Calculated properties

Crystal; Space group; Theory; Result
BiHgSb; No. 12; r²SCAN+rVV10; formation enthalpy 0.05 eV atom⁻¹
SrBeF4; P21/c; r²SCAN+rVV10; V/N 12.1 Å^3/atom
L10 PdMn; -; the RPA on formation and cohesion (on r²SCAN's orbitals); RPA cohesive energy 3.60 eV atom⁻¹
Na6Be8O11; P-1; r²SCAN; bulk modulus B_0 75 GPa